Within HSE06 hybrid DFT, Cd3HgZn2Te6 (P1) is found to have a calculated largest Eg near the Fermi energy of 1.280 eV and a calculated energy gap between occupied and unoccupied states of 1.280 eV.
Within DFT (PBEsol), a neutral Sb-on-As antisite (site 2 of 3) in In8PAs3Sb4 (R3m) (48-atom cell, from the pure elements) is found to have a formation enthalpy of 0.24 eV.
AlB2-type magnesium diboride was studied in HSEsol, where its D(E) averaged from about 0.4 eV below to about 0.4 eV above EF equals 0.174 states/eV per atom.
Heusler TiFe2Al was studied in MACE-MPA-0 (machine-learned potential), where its V/N equals 12.4 Å^3/atom.
Within r2SCAN meta-GGA, Sr2Mn2SnO8 (C2/m) is found to have a net spin moment of 0.46 μB/atom.
Sr2ZnNAs (P21/m) was studied in HSE06 hybrid DFT, where its separation of the closest pair of atoms equals 1.919 Å.
Nb3W3Al2 (R32) was studied in PET-OMAD-S (machine-learned potential), where its V/N equals 16.1 Å^3/atom.
YAuAgIn (F-43m) was studied in r2SCAN meta-GGA, where its D(E) averaged from about 0.2 eV below to about 0.2 eV above EF equals 0.347 states/eV per atom and its mean Fermi velocity ⟨vF⟩ equals 7.819 10⁵ m/s.
Hg2Zn3Se4Te (Cm) was studied in PET-OMAD-S (machine-learned potential), where its V/N equals 26.0 Å^3/atom.
The (010) surface plane of AlBN2 (Pc) (slab thickness = 11.3 Å) was studied in DFT (PBEsol), where its surface energy σ equals 2.37 J/m².
Within r2SCAN meta-GGA, MgY2Zn2Cd2 (C2/m) is found to have a formation energy from the elements of -0.34 eV per atom.
Within HSE06 hybrid DFT, a neutral native magnesium interstitial (Mg_i) in MgZn6Ga2 (Immm) (supercell size: 27 atoms) is found to have a D(E) averaged from about 0.4 eV below to about 0.4 eV above EF of 0.237 states/eV per atom.
Within HSEsol, Pt3TiTeSe7 (Cm) is found to have a D(E) averaged from about 0.4 eV below to about 0.4 eV above EF of 0.081 states/eV per atom.
The (001) surface plane of IrPTe (Pbca) (slab thickness = 6.1 Å) was studied in rev-vdW-DF2, where its CBM depth below vacuum equals 4.47 eV.
Within PET-OMat-S (machine-learned potential), Ru2Ge (Pnma) is found to have a formation energy from the elements of -0.07 eV per atom.
Within optB86b-vdW, the (001) surface of HfFeGe (I4/mmm) (19.7 Å film) is found to have a net spin moment of 0.57 μB/atom.
The neutral phosphorus vacancy (V_P) in a sheet of ZnPS3 (supercell size: 30 atoms) was studied in r2SCAN meta-GGA (remark: doubtful), where its ionization potential equals 5.44 eV.
Within r2SCAN meta-GGA, an iron atom occupying a cobalt lattice site (Fe_Co) in CoNiB (Fdd2) (sublattice concentration 1/8) is found to have a ΔE_sub of 0.21 eV.
Within r2SCAN meta-GGA, Ni substituting for Cu in HfPt6Cu (P4/mmm) (1 in 4) is found to have a D(E) averaged from about 0.4 eV below to about 0.4 eV above EF of 0.744 states/eV per atom, an electron spin polarization in an energy window around EF of -1.27 % and a largest on-site spin moment of 1.204 Bohr magnetons.
Within r2SCAN meta-GGA, Pd2In3Pb (Fmm2) is found to have an aggregate shear-wave velocity VS of 1.634 km/s and a θD from elastic constants of 197.9 K.
Neutral bismuth on the indium site (Bi_In) (site 3 of 3) in AuInBi (P3m1) (36-atom simulation cell, with respect to the elemental phases) was studied in DFT (PBEsol), where its formation enthalpy equals 0.39 eV.
Within DFT (PBEsol), a germanium atom occupying an indium lattice site (Ge_In) (site 2 of 2) in In2Al3BAs6 (Cm) (sublattice concentration 1/6) is found to have a ΔE_sub of 0.67 eV.
Within r2SCAN meta-GGA, BeHg3TeS3 (Amm2) is found to have a CBM effective mass of 0.06 m₀.
Within SevenNet-0 (machine-learned potential), Zr2FeSi2 (C2/m) is found to have a V/N of 16.2 Å^3/atom.
A manganese atom occupying a scandium lattice site (Mn_Sc) in Ra2ScCuO4 (P4/mmm) (sublattice concentration 1/4) was studied in HSE06 hybrid DFT, where its calculated largest Eg near the Fermi energy equals 3.087 eV, its calculated energy gap between occupied and unoccupied states equals 3.087 eV, its net spin magnetic moment per cell equals 4 Bohr magnetons and its largest on-site spin moment equals 3.763 Bohr magnetons.
Within AM05, a tin atom occupying an iodine lattice site (Sn_I) (site 3 of 4) in BaPdI4O12 (P1) (25% Sn-doped) is found to have a net spin magnetic moment per cell of 1 Bohr magnetons and a largest on-site spin moment of 0.357 Bohr magnetons.
Within HSE06 hybrid DFT, the (11-20) surface plane of BaTaRhO6 (P312) (slab thickness = 10.5 Å) is found to have a calculated VBM–CBM gap of 1.88 eV.
Within HSEsol, the (100) surface plane of Pd3Sn (I4/mmm) (slab thickness = 4.1 Å) is found to have a D(E) averaged from about 0.2 eV below to about 0.2 eV above EF of 0.335 states/eV per atom.
AlGaBi2V4O16 (P1) was studied in LAK (remark: doubtful), where its CBM effective mass equals 2.57 m₀.
The (100) surface of CrAs2 (C2/m) (11.5 Å film) was studied in r2SCAN meta-GGA, where its net spin moment equals 0.36 μB/atom.
Within HISS, the (11-20) surface plane of Ti2Co2NiSi4 (P-3m1) (slab thickness = 5.7 Å) is found to have a calculated VBM–CBM gap of 0.00 eV.
Within HSE06 hybrid DFT, the neutral aluminum vacancy (Vac_Al) in V2AlN (P63/mmc) (supercell size: 32 atoms) is found to have a D(E) averaged from about 0.4 eV below to about 0.4 eV above EF of 0.473 states/eV per atom.